Calculated properties

Ba2Mg2Zn2B3As4N3 (P-1), neutral missing N atom (v_{N}), nitrogen-rich environment
functional: r²SCAN
energy of formation: 7.72 eV

Ir13Ga12Si16 (Pm-3m), neutral missing Ir atom (v_{Ir}), iridium-rich environment
functional: r²SCAN
energy of formation: -0.33 eV

Lu2Hf3N6 (C2/m), neutral N vacancy, N-rich
functional: r²SCAN
energy of formation: 3.37 eV

Cs3Y4Cu6O4I13 (Pmma), neutral Cu vacancy, Cu-rich
functional: GGA-PBEsol
energy of formation: -0.09 eV